Calculated properties

Compound & Symmetry & System & Method & Remark & Cleaving energy [J/m^2] \\
\hline
Hf2TiS6 & C2/m & sheet, 1 layer & PET-MAD-S 1.6+D3(BJ) (machine-learned potential) & - & 0.38 \\
3R graphite (C) & - & two-dimensional (2D) nanosheet, 5-layer & rev-vdW-DF2 & doubtful & 0.44 \\